{"formula": "LiMnP", "sg": "Pnma", "xc": "r2SCAN", "volume [Å^3/atom]": 15}
{"formula": "sodium tetrafluoroscandate (NaScF4)", "sg": "C2/c", "xc": "r2SCAN", "computed E_g (direct) [eV]": 7.20}
{"formula": "Ti5Rh", "sg": "C2/m", "xc": "PBE", "volume [Å^3/atom]": 16}
{"formula": "Cs2PaF7", "sg": "Pmmn", "xc": "r2SCAN+rVV10", "density [g/cm³]": 4.80, "E_compound − E_competing phases [meV atom⁻¹]": 53}
{"formula": "ScTi3N5", "sg": "Cm", "xc": "the RPA on formation and cohesion (on PBEsol's orbitals)", "RPA cohesive energy [eV per atom]": 6.03}
{"formula": "Na2Ti3Cl8", "sg": "R-3m", "xc": "PBE", "density [g/cm³]": 2.57, "E_compound − E_competing phases [meV atom⁻¹]": 102, "cohesive energy (E_coh) [eV per atom]": 3.81, "density of states at the Fermi energy [per eV per atom]": 0.86}
{"formula": "KBaBi", "sg": "P6_3/mmc", "xc": "HSE06", "computed E_g (direct) [eV]": 0.36}
{"formula": "Cs2SiTe3", "sg": "C2/m", "xc": "PBE", "density [g/cm³]": 3.89, "cohesive energy (E_coh) [eV per atom]": 2.92}
{"formula": "Cu2O(SO4)", "sg": "Fddd", "xc": "HSE06", "computed band gap [eV]": 3.7}
{"formula": "Ba3HgTa2O9", "sg": "P-3m1", "xc": "HSE06", "E_form [eV per atom]": -2.7}
{"formula": "Mn7O12", "sg": "C2/m", "xc": "r2SCAN", "total magnetic moment per atom [μB/atom]": 0.3}
{"formula": "zirconium nitride iodide (ZrNI)", "sg": "P2_1/m", "xc": "HSE06", "computed E_g (direct) [eV]": 2.70}